| crystal | symmetry | system | method | remark | result |
|---|---|---|---|---|---|
| monoclinic Se4 V2 Zn1 | C2/m | +1.5% biaxial strain in the (001) plane | LDA | - | density of states within about 0.2 eV of the Fermi level 0.525 states/eV per atom |
| 1T-platinum diselenide | - | +3.38% shear strain between [1-100] and [11-20] | r²SCAN+D3(BJ) | - | density of states within about 0.2 eV of the Fermi level 0.160 states/eV per atom; mean Fermi velocity 3.451 10⁵ m/s; energy relative to the unstrained cell 4.678 meV/atom; shear stress 2.101 GPa |
| tetragonal Hf2 Ir3 Mo1 Ti2 | I-4m2 | -0.5% biaxial strain in the (001) plane | SCAN+rVV10 | doubtful: the average over energy may be far from the value at the Fermi level itself, and can even change the other way | density of states within about 0.2 eV of the Fermi level 0.451 states/eV per atom |
| Ta4Ag | I4/m | - | rev-vdW-DF2 | - | density of states within about 0.2 eV of the Fermi level 0.828 states/eV per atom |
| ZrTe2 | P63mc | +3.6% uniaxial strain along [11-20] | r²SCAN+rVV10 | - | density of states within about 0.2 eV of the Fermi level 0.224 states/eV per atom |
| monoclinic Ag1 Cu1 S2 | P21/c | - | PBEsol | - | density of states within about 0.2 eV of the Fermi level 0.359 states/eV per atom |
| tetragonal Al2 Se1 Te1 Zr2 | P4mm | - | r²SCAN | - | density of states within about 0.2 eV of the Fermi level 0.638 states/eV per atom |
| CrFe4Rh | F-43m | +2.25% biaxial strain in the (001) plane | PBEsol | doubtful | density of states within about 0.2 eV of the Fermi level 0.842 states/eV per atom; spin polarisation near the Fermi level 12.85 %; largest spin moment on one atom 2.360 μB; magnetocrystalline anisotropy (positive for an easy axis) -0.031 meV/atom; magnetocrystalline anisotropy per volume (positive for an easy axis) -0.426 MJ/m³; orbital moment of the most magnetic element 0.009 μB |
| HfZrNi2Au | Cmmm | +1% biaxial strain in the (001) plane | PBEsol | doubtful | density of states within about 0.2 eV of the Fermi level 0.585 states/eV per atom |
| Sc2InS | R-3m | - | MGGAC | - | density of states within about 0.2 eV of the Fermi level 0.469 states/eV per atom; mean Fermi velocity 4.466 10⁵ m/s |
| Mg4Sc5Ni | P4/mmm | +1% uniaxial strain along [001] | HSE06 | - | density of states within about 0.2 eV of the Fermi level 0.574 states/eV per atom; energy relative to the unstrained cell 0.311 meV/atom; uniaxial stress, positive in tension 0.434 GPa |
| NpPd2Si2 | I4/mmm | - | PBEsol | not the ground state | density of states within about 0.2 eV of the Fermi level 1.829 states/eV per atom; spin polarisation near the Fermi level 61.58 %; largest spin moment on one atom 3.411 μB |
| monoclinic Rh1 Ta1 | P21/m | - | optB88-vdW | - | density of states within about 0.2 eV of the Fermi level 0.678 states/eV per atom; mean Fermi velocity 4.659 10⁵ m/s |
| tetragonal Ba5 Li1 Zn4 | P4/mmm | - | PBEsol | - | density of states within about 0.2 eV of the Fermi level 0.903 states/eV per atom; shear modulus (Hill average) 13.64 GPa; Young's modulus (Hill average) 33.28 GPa; elastic constant C11 36.93 GPa; elastic constant C12 12.73 GPa; elastic constant C13 13.23 GPa |
| cubic Co2 Ti1 Zr1 | Fm-3m | -2.4% biaxial strain in the (111) plane | WC | - | density of states within about 0.2 eV of the Fermi level 1.164 states/eV per atom; mean Fermi velocity 2.709 10⁵ m/s; spin polarisation near the Fermi level 5.78 %; largest spin moment on one atom 0.766 μB |
| cubic Cu1 Fe2 Si1 | Fm-3m | - | BEEF-vdW | - | density of states within about 0.2 eV of the Fermi level 1.042 states/eV per atom; mean Fermi velocity 2.390 10⁵ m/s; spin polarisation near the Fermi level -66.22 %; shear modulus (Hill average) 59.19 GPa; Young's modulus (Hill average) 160.7 GPa; elastic constant C11 212.4 GPa |